- Li2HfI6 (R-3), (02-21) surface: r2SCAN+D4 surface energy per unit area 0.16 J/m2
- Cs2UF7 (P21/c), (10-2) surface: r2SCAN+rVV10 IP 6.48 eV